Formula, Symmetry, System, Method, Remark, Result
GeNi2Si, P2_1/m, -, PBE, -, minimum first-shell distance around Ni 2.286 angstrom; maximum first-shell bond length around nickel 2.881 angstrom
intermetallic NiAl, C2/m, -, r²SCAN, -, minimum first-shell distance around Ni 2.429 angstrom; maximum first-shell bond length around nickel 2.739 angstrom
Ni4Ag3In3, P2/m, -, PBE, -, minimum first-shell distance around Ni 2.587 angstrom; maximum first-shell bond length around nickel 2.934 angstrom
intermetallic PtNi2, P2/m, -, PBEsol, -, minimum first-shell distance around Ni 2.506 angstrom; maximum first-shell bond length around nickel 2.759 angstrom
Pd2Ni2SiGe3, Pm, -, PBE, -, minimum first-shell distance around Ni 2.281 angstrom; maximum first-shell bond length around nickel 3.039 angstrom
scandium nickel silicide Sc3NiSi3, C2/m, -, PBEsol, -, minimum first-shell distance around Ni 2.281 angstrom; maximum first-shell bond length around nickel 2.388 angstrom
intermetallic MnFe2Ni3, C2/m, -, PBEsol, -, minimum first-shell distance around Ni 2.446 angstrom; maximum first-shell bond length around nickel 2.487 angstrom
platinum nickel silicide PtNi3Si4, Pm, -, PBEsol, -, minimum first-shell distance around Ni 2.238 angstrom; maximum first-shell bond length around nickel 2.761 angstrom
Co2Pt5NiSi8, Cm, -, PBEsol, -, minimum first-shell distance around Ni 2.334 angstrom; maximum first-shell bond length around nickel 2.805 angstrom
Ge3Ni3RuSi, Pm, -, PBEsol, -, minimum first-shell distance around Ni 2.273 angstrom; maximum first-shell bond length around nickel 2.870 angstrom
Fe4PtNi5, P2/m, -, PBEsol, -, minimum first-shell distance around Ni 2.446 angstrom; maximum first-shell bond length around nickel 2.588 angstrom
intermetallic Fe2CoNi, Cm, -, PBE, -, minimum first-shell distance around Ni 2.495 angstrom; maximum first-shell bond length around nickel 2.595 angstrom
Ge2NiPd3Si2, Pm, -, PBE, -, minimum first-shell distance around Ni 2.404 angstrom; maximum first-shell bond length around nickel 2.487 angstrom
intermetallic NiFe, P2/m, -, PBE, -, minimum first-shell distance around Ni 2.488 angstrom; maximum first-shell bond length around nickel 2.552 angstrom
nickel indium antimonide Ni3In2Sb2, C2/m, -, r²SCAN, -, minimum first-shell distance around Ni 2.486 angstrom; maximum first-shell bond length around nickel 2.934 angstrom
intermetallic NiAu, C2/m, -, PBEsol, -, minimum first-shell distance around Ni 2.451 angstrom; maximum first-shell bond length around nickel 2.766 angstrom
intermetallic V3MoNi8, C2/m, -, PBEsol, -, minimum first-shell distance around Ni 2.482 angstrom; maximum first-shell bond length around nickel 2.576 angstrom
rutile F2Ni, P4_2/mnm, "+1.6% (001) biaxial strain, out-of-plane dimension fixed", r²SCAN, doubtful, minimum first-shell distance around Ni 2.019 angstrom; maximum first-shell bond length around nickel 2.021 angstrom
Ti2Ni2GeSi, P21/m, -, r²SCAN, -, minimum first-shell distance around Ni 2.285 angstrom; maximum first-shell bond length around nickel 2.987 angstrom
palladium nickel silicide PdNi7Si8, Cm, -, PBEsol, -, minimum first-shell distance around Ni 2.250 angstrom; maximum first-shell bond length around nickel 2.716 angstrom
cobalt nickel silicide CoNiSi2, P2_1, -, PBEsol, -, minimum first-shell distance around Ni 2.336 angstrom; maximum first-shell bond length around nickel 2.736 angstrom
cobalt nickel silicide Co3Ni2Si10, C2/m, -, LDA, -, minimum first-shell distance around Ni 2.291 angstrom; maximum first-shell bond length around nickel 2.322 angstrom
intermetallic Fe2Ni5, C2/m, -, PBEsol, -, minimum first-shell distance around Ni 2.433 angstrom; maximum first-shell bond length around nickel 2.488 angstrom
lithium nickel oxide LiNiO2, C2/m, -, PBEsol, -, minimum first-shell distance around Ni 1.887 angstrom
Ge2NiPt7Si6, Pm, -, LDA, -, minimum first-shell distance around Ni 2.350 angstrom; maximum first-shell bond length around nickel 2.862 angstrom
Ni3Al4, C2/m, -, PBEsol, -, minimum first-shell distance around Ni 2.375 angstrom; maximum first-shell bond length around nickel 2.490 angstrom
lanthanum palladium nickel oxide La4PdNiO8, C2/m, -, PBE, not the ground state, minimum first-shell distance around Ni 1.965 angstrom; maximum first-shell bond length around nickel 2.183 angstrom
ruthenium cobalt nickel silicide RuCo2NiSi8, Cm, -, PBE, -, minimum first-shell distance around Ni 2.347 angstrom; maximum first-shell bond length around nickel 2.394 angstrom
iron nickel boride Fe3NiB4, Cm, -, PBE, -, minimum first-shell distance around Ni 2.115 angstrom; maximum first-shell bond length around nickel 2.233 angstrom
RuPdNi2Si4, Pm, -, PBEsol, -, minimum first-shell distance around Ni 2.319 angstrom; maximum first-shell bond length around nickel 2.443 angstrom
intermetallic AuNiPdSn, P3m1, "(11-20) biaxial strain, ε = -2.4%", PBEsol, doubtful, minimum first-shell distance around Ni 2.477 angstrom
nickel palladium silicide NiPdSi2, P2_1, -, PBEsol, -, minimum first-shell distance around Ni 2.393 angstrom; maximum first-shell bond length around nickel 2.795 angstrom